Simulation summary

Q: What does PET-OMAD-S (machine-learned potential) give for Cd2Hg2Se3Te (space group R3m)?
A: The elastic constant C44 is 11.54 GPa, the Poisson's ratio (Voigt–Reuss–Hill average) is 0.370, the isotropic aggregate VP is 3.079 km/s, the shear sound speed (polycrystalline) is 1.399 km/s and the θD from the mean sound velocity is 151.3 K.

Task: estimate the PET-MAD-S 1.6 (machine-learned potential) result for CdY2ScC (space group P4/mmm).
Answer: elastic constant C44 61.95 GPa, Poisson's ratio (Voigt–Reuss–Hill average) 0.210, isotropic aggregate VP 5.471 km/s, shear sound speed (polycrystalline) 3.314 km/s and θD from the mean sound velocity 389.9 K